r²SCAN+D3(BJ) gives Li4CdN2 [R-3m] a formation energy per atom of -0.38 eV per atom.

DFT (r2SCAN) predicts that Ba3Ga2O6 [I4/mmm] has a formation energy per atom of -2.54 eV per atom.

hybrid DFT (HSE06) predicts that BaBrPtSr [P2_1/m] has a formation energy per atom of -1.39 eV per atom.

TM gives AuBaZn2 [R-3m] a formation energy per atom of -0.28 eV per atom.